DFT results

## hydroxylated monoclinic HfO2(001), with 7.6 bridging OH per nm², after adding 7.6 HF per nm², one impact of a neutral 25 eV Ar atom, incident along the normal, on a line that passes 1.80 Å from H 0.1 Å above the top and 0.96 Å from F 0.9 Å below the top, slab at 0 K, depths below the host's highest atom, negative above it
r2SCAN molecular dynamics results
remark: one trajectory, not a mean
depth of the projectile (at 1.2 fs): -2.49 Å
depth of the projectile (at 7.1 fs): -1.84 Å
depth of the projectile (at 13 fs): -1.19 Å
depth of the projectile (at 19 fs): -0.57 Å
depth of the projectile (at 22.8 fs): -0.24 Å
depth of the projectile (at 27.1 fs): 0.06 Å